Crystal	Space group	Case	Method	Remark	Result
ordered Al2Te1.5S0.5Se	Cm	-	r²SCAN	-	harmonic mean of the directional hole effective masses 0.353 mₑ; Voigt–Reuss–Hill shear modulus 10.88 GPa; E_Hill 28.48 GPa; E_mix (ref. Al2S2Se and Al2Te2Se, both I41md) 10.51 meV per atom; VRH Poisson's ratio 0.308; polycrystalline longitudinal sound velocity 3.328 km s⁻¹
Nb5Mn4Ru	P4/mmm	(110) surface, 4.3 Å film	HISS	-	density of states within about 0.2 eV of the Fermi energy 0.486 states/eV per atom; spin polarization near the Fermi level -25.76 %; maximum site-projected spin moment 3.673 μB
BaAu	Pnma	(100) surface, 8.3 Å film	GGA-PBEsol	-	E_vac − EF 2.05 eV
HfZrRuRh	F-43m	-	GGA-PBEsol	-	lowest zone-centre optic mode frequency (negative when imaginary) 142.7 cm-1
SrAg2GeS4	Pmn21	-	SevenNet-l3i5 (machine-learned potential)	-	Voigt–Reuss–Hill shear modulus 8.98 GPa; E_Hill 25.19 GPa; VRH Poisson's ratio 0.402; polycrystalline longitudinal sound velocity 3.624 km s⁻¹; vt (polycrystal) 1.468 km s⁻¹; θD from elastic constants 169.0 K
Ga3RuSc	Pm-3m	Sn-on-Ga substitution (Sn_Ga) (14-fold site), 1/18 substitution	r²SCAN	-	density of states within about 0.4 eV of the Fermi energy 0.329 states/eV per atom
As2BaIn2	P2/m	Sn-on-As substitution (Sn_As) (site 2 of 4), 1/16 substitution	GGA-PBEsol	-	calculated energy gap between occupied and unoccupied states 0.000 eV
Co2Fe3Ni	P3m1	(11-20) facet, t_film = 7.3 Å	LDA	not the ground state	net magnetic moment μ 1.92 μ_B/atom
BiO4Y	C2/c	(010) facet, t_film = 11.0 Å	r²SCAN	-	ionisation energy 7.34 eV
Cu2In5Sr	C2/m	(001) facet, t_film = 12.1 Å	r²SCAN	-	density of states within about 0.2 eV of the Fermi energy 0.384 states/eV per atom
In2AsSb	P4/nmm	-	LDA	doubtful	density of states within about 0.2 eV of the Fermi energy 0.346 states/eV per atom
Co2MgZr3	P4/mmm	(110) facet, t_film = 4.3 Å	PBEsol+DMFT	-	largest paramagnetic-state d-shell local moment at long times 0.095 μB; largest instantaneous d-shell magnetic moment 1.448 μB; quasiparticle mass enhancement 1.079
CuAu-type IrNb	-	-	HSE12s	-	density of states within about 0.4 eV of the Fermi energy 0.655 states/eV per atom
ordered Hf0.25Zr0.75Se1.5Te0.5	P3m1	Br-on-Se substitution (Br_Se) (site 2 of 6), 1/18 substitution	PET-MAD-S 1.6 (machine-learned potential)	doubtful: it includes the strain energy of another functional's geometry	substitution energy -0.03 eV
AgS2Ta	P63/mmc	(10-10) facet, t_film = 11.4 Å	GGA-PBEsol	-	E_surf 1.11 J/m²
CoNi5Rh4	C2/m	(100) facet, t_film = 12.8 Å	LDA	-	E_vac − EF 4.78 eV